{"formula": "gaseous LaCl3", "case": "name: lanthanum trichloride", "xc": "G0W0@ωB97X-D3(BJ)//ωB97X-D3(BJ)", "remark": "not checked against measurements", "IE of occupied level 1, numbered from the top with degenerate levels merged [eV]": 11.4, "IE of occupied level 2, numbered from the top with degenerate levels merged [eV]": 11.8, "IE of occupied level 3, numbered from the top with degenerate levels merged [eV]": 12.3, "IE of occupied level 4, numbered from the top with degenerate levels merged [eV]": 23.3, "IE of occupied level 5, numbered from the top with degenerate levels merged [eV]": 23.9, "IE of occupied level 6, numbered from the top with degenerate levels merged [eV]": 27.6}
{"formula": "the reaction MoF5* → MoF4* + F* on Mo(110) precovered with 10.7 Si per nm²", "case": "1.12 nm² cell", "xc": "optB88-vdW//rev-vdW-DF2", "remark": "the same calculation in rev-vdW-DF2 missed its lab check on clean surfaces' barriers; a ligand has nearly left the adsorbed molecule", "Ea from the adsorbed reactant [eV]": 0.04}
{"formula": "CF₂ adsorption on GaAs(110) bearing Ga–OH and As–H terminations, one per top atom", "case": "coverage 0.74 per nm², reacted: CHOF2 (with OH from the surface, on Ga)", "xc": "HSE06-D3//r²SCAN+rVV10", "remark": "not checked against measurements; the surface is metastable, as it has a lower form; other products may be lower", "reactive adsorption energy from the gas (negative if exothermic) [eV]": -2.39}
{"formula": "the aqueous half-reaction [TiO2Cl(OH)]²⁻ + H2O + H⁺ + e⁻ ⇌ [TiCl(OH)4]²⁻", "xc": "ωB97M-V/C-PCM//B3LYP-D4 with no outer waters", "remark": "the same calculation in ωB97M-V/SMD missed its lab check", "standard reduction potential on the SHE scale [V]": 0.15}
{"formula": "Si vacancy with added 4 H near the interface of HfO₂ on Si(001)", "case": "interface 1 (HfO₂ on the upper Si(001) face), 3.1 Å into the Si", "xc": "r2SCAN", "remark": "one site in one model; includes a wider rearrangement of the stack; its rebonding leaves an atom further out short of a bond; its depth differs with its charge; not checked against measurements", "total detachment energy of 4 H to free atoms at unchanged charge state +2 [eV]": 11.21, "binding energy relative to 4 free H atoms (positive if bound), Fermi level at the VBM of Si [eV]": 11.21}
{"formula": "aqueous reaction with reactants Cl₂ and SiH(SiH₃)₃ and products HCl and SiCl(SiH₃)₃", "case": "undissociated species, c = 1 mol/L, pure H2O as implicit solvent only", "xc": "ωB97M-V/C-PCM//B3LYP-D4", "remark": "checked against only a few measurements", "change in Gibbs energy on reaction at 25 °C [kJ/mol]": -266.5}
{"formula": "low-cristobalite SiO₂ (101) facet terminated by single silanols at 4.9/nm²", "case": "surface O atom (bonded to Si, and to P of the adsorbate; 0.4 Å below the adsorbate-free surface's top heavy atom) beside the adsorbed product of the step O-H* + P(NMe2)3 → O-P(NMe2)2* + HNMe2, adsorption density 0.61 nm⁻²", "xc": "r²SCAN+rVV10", "remark": "the product may have lower forms", "r(O-Si) [Å]": 1.63, "O(surface)-P(adsorbate) bond distance [Å]": 1.63}
{"formula": "amorphous Al2O3 with 7.2 OH per nm²", "case": "C atom (in a molecule with no bond to the surface; bonded to 2 H and 2 C) of intact adsorbed (2,4-dimethylpentadienyl)(ethylcyclopentadienyl)ruthenium, coverage 0.90 per nm²", "xc": "r²SCAN on r²SCAN+rVV10 geometries", "remark": "one small patch, and a learned potential made the glass; the surface is metastable, as it has a lower form", "initial-state Bader charge of C (no core hole) [e]": 0.09, "Bader atomic charge q(C) in the core-hole final state, hole charge counted [e]": -1.08, "extra electrons in the adsorbate's Bader volumes with the core hole relative to the ground state (overestimate of charge transfer)": 0.06}
{"formula": "the reaction Rh(cyclo[CH2CH2CHCHCH2CHCHCH])(acac)* → Rh(acac)* + cyclo[CH2CH2CHCHCH2CHCHCH]* on Rh(100)", "case": "acac: acetylacetonate", "xc": "rev-vdW-DF2", "remark": "this method puts whole depositions too far uphill", "ΔrE for separately adsorbed species [eV]": -0.28}
{"formula": "Al(N(CH₃)₂)3* → Al(N(CH₃)₂)2* + N(CH₃)₂* over NiAl(110), Al/Ni-terminated, at 3.7 preadsorbed PF₃ per nm²", "case": "in-plane cell area 1.64 nm²", "xc": "rev-vdW-DF2", "stretched Al-N bond length in the TS geometry (bond breaking) [Å]": 3.50, "ν_imag of the transition state (magnitude, slab frozen) [cm⁻¹]": 26, "q_ads(TS), net Bader charge [e]": -0.12, "zero-point vibrational energy correction to the forward reaction barrier [eV]": -0.05}
{"formula": "OH adsorbed on Ir(111) precovered with 7.8 Cl per nm²", "case": "1.03 nm² cell", "xc": "RPBE//rev-vdW-DF2", "remark": "the same calculation in rev-vdW-DF2 missed its lab check on clean surfaces; the layer rearranges into a higher form than its reference, and a lower one may exist; the search may have missed a lower arrangement of the layer", "E_f (vs. H₂O(g), H₂(g)) [eV]": 1.02, "change in adsorption energy relative to the clean surface (positive = weaker binding) [eV]": 0.35}
{"formula": "In-Ga-Zn oxide (amorphous, 3:1:1 metal atomic ratio)", "case": "O atom (bonded to 2 In and 2 Zn; 3.58 Å from the defect) at interstitial H (charge +1; as a hydroxyl; nearest metals In at 2.4 Å, Zn at 2.5 Å, Zn at 2.6 Å, In at 2.6 Å and In at 2.6 Å)", "xc": "HSE06 on r²SCAN geometries", "remark": "such values missed their lab check; a learned potential made the glass", "¹⁷O quadrupolar coupling constant C_Q [MHz]": -1.76}